PET-MAD-S 1.6 (machine-learned potential) predicts that In$_{3}$AlP$_{3}$As (No. 38) has a formation enthalpy of -0.44 eV per atom.
r²SCAN predicts that In$_{2}$SnBi$_{2}$ (No. 12) has a formation enthalpy of 0.12 eV per atom.
vdW-DF2 gives K$_{4}$ZnSb$_{2}$ (No. 166) a formation enthalpy of -0.58 eV per atom.
MACE-MPA-0 (machine-learned potential) predicts that Ba$_{3}$Mg$_{2}$Cu$_{2}$P$_{4}$ (No. 164) has a formation enthalpy of -0.82 eV per atom.
PET-OMat-S (machine-learned potential) gives Ni$_{2}$HfAs$_{2}$ (No. 164) a formation enthalpy of -0.55 eV per atom.
PET-MAD-S 1.6 (machine-learned potential) predicts that HfZrTiN$_{3}$ (No. 187) has a formation enthalpy of -1.90 eV per atom.
DFT-LDA predicts that IrAuSn$_{4}$ (No. 123) has a formation enthalpy of -0.15 eV per atom.
HSE06+D3(BJ) predicts that TaZr2Te6 (P-3m1) has a formation enthalpy of -0.82 eV per atom.
vdW-DF-C09 predicts that Zn$_{3}$STe$_{2}$ (No. 36) has a formation enthalpy of -0.46 eV per atom.
optB86b-vdW gives HfPt$_{2}$S$_{6}$ (No. 148) a formation enthalpy of -0.84 eV per atom.
HSE predicts that Ag$_{2}$CuSbSe$_{4}$ (No. 121) has a formation enthalpy of -0.21 eV per atom.
SevenNet-l3i5 (machine-learned potential) predicts that SrFe$_{2}$S$_{4}$ (No. 87) has a formation enthalpy of -0.83 eV per atom.
PET-MAD-S 1.6 (machine-learned potential) predicts that Ti$_{2}$VPd (No. 131) has a formation enthalpy of -0.26 eV per atom.
r2SCAN+rVV10 gives TaCo$_{2}$Al (No. 123) a formation enthalpy of -0.30 eV per atom.
GGA-PBEsol gives ZnPb3Te4 (P-43m) a formation enthalpy of -0.12 eV per atom.
RPA@r2SCAN predicts that LiTaOsPb (No. 216) has a formation enthalpy of -0.01 eV per atom.